DFT results

| Formula | Symmetry | Theory | Remark | Highest Γ-point phonon frequency [cm^-1] |
|---|---|---|---|---|
| ZnLaPt2Al2 | P-3m1 | DFT (PBEsol) | without LO-TO splitting | 317 |